formula & case & theory & remark & result \\
\hline
gaseous GeOI & name: iodooxogermanium & ωB97M-V//ωB97X-D3(BJ) & - & energy of the relaxed anion relative to the anion at the neutral geometry -0.52 eV \\
gaseous WMe5 & name: pentamethyltungsten & ωB97M-V//ωB97X-D3(BJ) & spin-contaminated & energy of the relaxed anion relative to the anion at the neutral geometry -0.81 eV \\
gaseous WBr2 & name: tungsten dibromide & ωB97M-V//ωB97X-D3(BJ) & a ground state's spin is unsure & energy of the relaxed anion relative to the anion at the neutral geometry -0.33 eV \\
gaseous Rh(hfac) & name: (hexafluoroacetylacetonato)rhodium & ωB97M-V//ωB97X-D3(BJ) & a ground state's spin is unsure; spin-contaminated & energy of the relaxed anion relative to the anion at the neutral geometry -0.09 eV \\
gaseous Zn(OtBu) & name: (tert-butoxo)zinc & ωB97M-V//ωB97X-D3(BJ) & - & energy of the relaxed anion relative to the anion at the neutral geometry -0.17 eV \\
gaseous NiCpF & name: (cyclopentadienyl)fluoronickel & ωB97M-V//ωB97X-D3(BJ) & - & energy of the relaxed anion relative to the anion at the neutral geometry -0.21 eV \\
gaseous IrMeCl3 & name: trichloro(methyl)iridium & ωB97M-V//ωB97X-D3(BJ) & a ground state's spin is unsure & energy of the relaxed anion relative to the anion at the neutral geometry -0.39 eV \\
gaseous IrClBr & name: bromochloroiridium & ωB97M-V//ωB97X-D3(BJ) & - & energy of the relaxed anion relative to the anion at the neutral geometry -0.08 eV \\
gaseous Mo(acac) & name: (acetylacetonato)molybdenum & ωB97M-V//ωB97X-D3(BJ) & a ground state's spin is unsure; spin-contaminated & energy of the relaxed anion relative to the anion at the neutral geometry -0.31 eV \\
gaseous RuH2Cl & name: chlorodihydridoruthenium & ωB97M-V//ωB97X-D3(BJ) & a species has a lower, rearranged form & energy of the relaxed anion relative to the anion at the neutral geometry -0.83 eV \\
gaseous MnOF2 & name: difluorooxomanganese & ωB97M-V//ωB97X-D3(BJ) & - & energy of the relaxed anion relative to the anion at the neutral geometry -0.86 eV \\
gaseous MoBr5 & name: molybdenum pentabromide & ωB97M-V//ωB97X-D3(BJ) & - & energy of the relaxed anion relative to the anion at the neutral geometry -0.73 eV \\
gaseous NiCl2(AsH3) & name: (arsine)dichloronickel & ωB97M-V//ωB97X-D3(BJ) & - & energy of the relaxed anion relative to the anion at the neutral geometry -0.18 eV \\
gaseous Ti(C5Me5)(OMe) & name: methoxo(pentamethylcyclopentadienyl)titanium & ωB97M-V//ωB97X-D3(BJ) & a ground state's spin is unsure; spin-contaminated; more diffuse functions might bind the anion more & energy of the relaxed anion relative to the anion at the neutral geometry -0.05 eV \\
gaseous ZrCl(OMe) & name: chloro(methoxo)zirconium & ωB97M-V//ωB97X-D3(BJ) & a ground state's spin is unsure & energy of the relaxed anion relative to the anion at the neutral geometry -0.13 eV \\
gaseous CoCl(CO)2 & name: dicarbonylchlorocobalt & ωB97M-V//ωB97X-D3(BJ) & spin-contaminated & energy of the relaxed anion relative to the anion at the neutral geometry -0.31 eV \\
gaseous Zn(NHtBu) & name: (tert-butylamido)zinc & ωB97M-V//ωB97X-D3(BJ) & - & energy of the relaxed anion relative to the anion at the neutral geometry -0.13 eV \\
gaseous Hf(EtCp) & name: (ethylcyclopentadienyl)hafnium & ωB97M-V//ωB97X-D3(BJ) & a ground state's spin is unsure & energy of the relaxed anion relative to the anion at the neutral geometry -0.04 eV \\
gaseous MoF2 & name: molybdenum difluoride & ωB97M-V//ωB97X-D3(BJ) & a ground state's spin is unsure & energy of the relaxed anion relative to the anion at the neutral geometry -0.21 eV \\
gaseous Hf(SH) & name: (sulfanyl)hafnium & ωB97M-V//ωB97X-D3(BJ) & the neutral has a lower form & energy change of the anion on optimisation from the neutral geometry to a rearranged minimum -2.27 eV \\
gaseous NiOCl & name: chlorooxonickel & ωB97M-V//ωB97X-D3(BJ) & - & energy of the relaxed anion relative to the anion at the neutral geometry -0.02 eV \\
gaseous As(O)H2 & name: dihydridooxoarsenic & ωB97M-V//ωB97X-D3(BJ) & - & energy of the relaxed anion relative to the anion at the neutral geometry -0.21 eV \\
gaseous CuO & name: copper monoxide & ωB97M-V//ωB97X-D3(BJ) & lacks the spin-orbit correction & energy of the relaxed anion relative to the anion at the neutral geometry -0.11 eV \\
gaseous IrHF & name: fluorohydridoiridium & ωB97M-V//ωB97X-D3(BJ) & a ground state's spin is unsure; not a one-electron transition, so may not be a spectrum's first strong band & energy of the relaxed anion relative to the anion at the neutral geometry -0.82 eV \\